{"formula": "(101)-oriented Co4PdAl5 surface", "sg": "P4/mmm", "case": "8.3 Å thick", "xc": "BEEF-vdW", "net moment [μB/atom]": 0.26}
{"formula": "ilmenite-type ZnTiO3", "sg": "R-3", "case": "(10-11) surface, 12.5 Å film", "xc": "DFT-HSE06", "surface energy [J/m2]": 1.11}
{"formula": "(110)-oriented Zr5Ru4Cu surface", "sg": "P4/mmm", "case": "6.8 Å thick", "xc": "DFT-PBEsol", "work function [eV]": 4.25}
{"formula": "hexagonal Ni3N", "case": "phosphorus replacing nitrogen, 25% P-doped", "xc": "DFT-r2SCAN", "lattice constant a [Å]": 4.694, "lattice constant c [Å]": 4.275, "mean distance from the doped site to its 6 nearest neighbours [Å]": 2.114, "change in volume per atom [%]": 6.227}
{"formula": "TiSnS3Se", "sg": "Pm", "case": "sheet, 1 layer", "xc": "HISS", "remark": "doubtful: the step to a band edge, which was taken from another method's bands, may not hold here", "ionization energy [eV]": 6.82}
{"formula": "CoPt9Ni2", "sg": "P4/mmm", "case": "neutral antisite cobalt on the nickel sublattice, 48-atom supercell", "xc": "DFT-r2SCAN", "density of states within about 0.4 eV of the Fermi level [states/eV per atom]": 1.027, "spin polarisation near the Fermi level [%]": -32.44, "net spin moment of the cell [μB]": 26.7, "largest spin moment on one atom [μB]": 2.296}
{"formula": "P", "case": "substitutional tellurium dopant in a sheet, 1-in-48 replacement", "xc": "DFT-PBEsol", "remark": "doubtful", "work function [eV]": 4.35}
{"formula": "FePt3Ga", "sg": "C2/c", "case": "(010) surface, 21.7 Å film", "xc": "TM", "net moment [μB/atom]": 0.74}